Formula; System; Method; Result
orthorhombic Pbca (antipolar) Hf₀.₅Zr₀.₅O₂ doped with Mo at a 12.5% cation-site fraction, charge balanced by cation vacancies at a 6.25% cation-site fraction; stress-free, one quasi-random Zr14Hf12Mo4O64 cell; r2SCAN+rVV10; "effective coordination number around Mo 5.6; mean bond length of molybdenum atoms 1.937 Å; effective coordination number around Hf 6.6; mean bond length of hafnium atoms 2.123 Å; effective coordination number around Zr 6.6; mean bond length of zirconium atoms 2.137 Å"
non-polar orthorhombic (Pbcn) HfO2 with Mo on 12.5% of the cation sites and compensating vacancies on 6.25% of the cation sites; stress-free, one quasi-random Hf26Mo4O64 cell; r2SCAN+rVV10; "effective coordination number around Mo 4.6; mean bond length of molybdenum atoms 1.853 Å; effective coordination number around Hf 5.7; mean bond length of hafnium atoms 2.071 Å; effective coordination number around O 2.6; mean bond length of oxygen atoms 2.028 Å"